DFT results

crystal & space group & system & theory & remark & result & experiment \\
\hline
CdLiKO$_{2}$ & P3m1 & - & DFT-r2SCAN & - & mean atomic volume 14.5 Å³ per atom & - \\
Ti & P6/mmm & -0.75% uniaxial strain along [0001] & DFT-HSE06 & - & calculated E$_{gap}$ 0.00 eV & unstrained Ti (P63/mmc): band gap = 0 eV (a metal, no gap) \\
Co$_{2}$GeS$_{4}$ & I$\bar{4}$2m & - & DFT-r2SCAN & - & enthalpy of formation -0.50 eV/atom & - \\
PtSn$_{2}$HfS$_{8}$ & C2/m & (100) in-plane biaxial strain of +3% & DFT-PBEsol & without LO-TO splitting & top zone-centre optical mode 329 cm-1 & - \\
CoZr$_{2}$Si$_{2}$ & C2/m & - & DFT-PBEsol & - & frequency of the lowest Γ-point optical mode (negative values denote imaginary frequencies) 121.1 cm-1 & - \\
Al$_{4}$N$_{3}$As & Pmm2 & - & TPSS & doubtful: it includes the strain energy of another functional's geometry & enthalpy of formation -0.98 eV/atom & - \\
AsNO & I2$_{1}$2$_{1}$2$_{1}$ & - & PET-OMat-S (machine-learned potential) & - & mean κ$_{lat}$ (T = 300 K) 24.19 W/m·K; isotopically pure lattice thermal conductivity κ$_{pure}$ at 300 K, averaged over x, y and z 24.21 W/m·K & - \\
Ti$_{2}$SrCa$_{2}$O$_{7}$ & I4/mmm & - & BEEF-vdW & - & electron band mass 0.65 m_e & - \\
CaInSnH & P3m1 & - & DFT-HSE06 & - & calculated minimum direct band gap 1.424 eV & - \\
W$_{3}$TaTi$_{2}$ & Cmmm & - & DFT-PBEsol & - & bulk modulus B$_{0}$ 222 GPa & - \\
Zn$_{4}$SeS$_{2}$Te & Cm & +2.4% uniaxial deformation along [100] & DFT-PBEsol & - & strain energy per atom 3.068 meV atom⁻¹; σ (uniaxial, tension positive) 1.874 GPa & - \\
Nb5VAl2 & I4/mmm & - & DFT-PBEsol & - & bulk modulus B$_{0}$ 167 GPa & - \\
SrPd2In & R-3m & - & DFT-r2SCAN & - & calculated E$_{gap}$ 0.00 eV & - \\
GaCuZr$_{4}$ & I422 & - & DFT-PBEsol & - & c$_{33}$ 157.8 GPa; c$_{44}$ 25.71 GPa; ħω_p (directional average) 2.575 eV; free-carrier plasma energy in the ab plane 2.447 eV; unscreened plasma frequency along c 2.815 eV; direction-averaged ρλ 18.49 10⁻¹⁶ Ω m² & - \\
GaPdSr & P$\bar{6}$m2 & - & DFT-r2SCAN & - & enthalpy of formation -0.69 eV/atom & - \\
barium hexafluorotitanate & R$\bar{3}$m & - & DFT-HSE06 & - & calculated minimum direct band gap 6.820 eV & - \\
TiSc$_{2}$Se$_{4}$ & Cmmm & - & DFT-HSE06 & - & calculated E$_{gap}$ 0.00 eV & - \\
Sn$_{2}$TiSr$_{2}$BaO$_{9}$ & P3m1 & - & MACE-MPA-0 (machine-learned potential) & - & mean atomic volume 13.5 Å³ per atom & - \\
AlGa$_{3}$N$_{3}$Sb & P3m1 & - & DFT (LDA) & - & calculated E$_{gap}$ 0.00 eV & - \\
potassium lanthanum sulfide & R$\bar{3}$m & uniaxial ε_[1$\bar{1}$00] = +3%, ε$_{⊥}$ = 0 & DFT-HSE06 & - & calculated minimum direct band gap 3.859 eV; strain energy per atom 6.758 meV atom⁻¹; σ (uniaxial, tension positive) 2.418 GPa & - \\
Al$_{2}$In$_{4}$NSb$_{3}$As$_{2}$ & Pm & - & PET-OMat-S (machine-learned potential) & - & transverse elastic wave velocity in the polycrystal 2.164 km s⁻¹; Debye characteristic temperature from elastic data 237.0 K & - \\
GaIn$_{3}$Se$_{2}$S$_{2}$ & R3m & at a pressure of 4.5 GPa & r2SCAN+D3(BJ) & without LO-TO splitting & top zone-centre optical mode 315 cm-1 & - \\
CuYOSe & P4/nmm & - & DFT-PBEsol & without LO-TO splitting & top zone-centre optical mode 526 cm-1 & - \\
SnLa$_{2}$SrO$_{6}$ & R$\bar{3}$ & -4.5% uniaxial deformation along [11$\bar{2}$0] & WC & - & calculated E$_{gap}$ 3.52 eV & - \\